Computed values

We ran DFT-r2SCAN on the asymmetric 41.0° grain boundary (1 -11 7)/(3 -3 1) (Σ57) in CsCl-type NiAl (remark: not checked against measurements) and found that its GBE is 1.41 J m-2.

We ran r2SCAN+rVV10 on the reaction Si-O + NH3 → Si-NH2 + H-O of one molecule with one Si-O bond in Al2SiO5 in the amorphous state (at one 1.6 Å bond selected for low product energy, attacked Si coordinated by 4 O, leaving O by 1 Si and 1 Al, Si–O–Al angle 156°) (remark: barely checked against measurements; a learned potential made the glass; other bonds change too; probably about 0.2 eV too low, to judge by coupled cluster on molecules; the search is unsure in glasses with a metal; the highest of 3 saddles; a higher saddle may lie on the way) and found that its energy of the activated complex relative to the free gas and the bare glass is 0.98 eV.